## CoGa2Se4 in I-42m
PET-OMat-S (machine-learned potential) results
Debye temperature from elastic wave velocities: 241.4 K

## rhombohedral B1 N4 P1 Si1 in R3, no. 146
PBEsol+D3(BJ) results
effective mass of electrons: 1.57 m0